Computed values

α-quartz SiO₂(0001) with 9.7 geminal silanol groups/nm², dosed with 5.6 HCl/nm², one impact of a neutral 25 eV Ar atom, incident along the normal, on a line that passes 1.41 Å from Cl 2.6 Å above the top and 1.92 Å from H 2.7 Å above the top, slab at 0 K, depths below the host's highest atom, negative above it by r²SCAN molecular dynamics (remark: one trajectory, not a mean) => projectile nearest-neighbour distance after 34 fs 2.43 Å, projectile nearest-neighbour distance after 41.3 fs 2.27 Å, projectile nearest-neighbour distance after 86.8 fs 2.07 Å, projectile nearest-neighbour distance after 234.8 fs 2.50 Å, projectile nearest-neighbour distance after 341.4 fs 3.43 Å, projectile nearest-neighbour distance after 467.9 fs 4.09 Å